First-principles data

Formula, Symmetry, System, Method, Remark, Result
layered hexagonal (held flat) GaN with Zn on 37.5% of the cation sites and W on 12.5% of the cation sites, -, "stress-free, one quasi-random Ga24Zn18W6N48 cell", r2SCAN meta-GGA, "the same calculation in HSE06 missed its lab check; an electronic state is unsure; a structure has almost no gap, so the k-mesh may be too coarse", calculated energy gap (counting any defect levels) 0.00 eV
nickel monoaluminide, "Pm-3m, cubic", "shear plane (110), shear direction [1-10], remaining stresses zero", DFT (PBEsol), -, τ_true(γ = 1.4%) 0.55 GPa; τ_true(γ = 3.5%) 1.34 GPa; τ_true(γ = 7%) 2.54 GPa; τ_true(γ = 10.5%) 3.59 GPa; τ_true(γ = 14%) 4.56 GPa; τ_true(γ = 17.5%) 5.48 GPa